Computed values

We ran DFT (r2SCAN) on Li₃Ca₂PN₄ (P2₁/m) and found that its electronic permittivity by r2SCAN is 4.63. We ran DFT (r2SCAN) on Ca₂Mg₃CdP₄ (P3̄m1) and found that its density is 2.98 g/cm³, its energy above competing phases is -1 meV/atom and its cohesive energy is 3.44 eV/atom.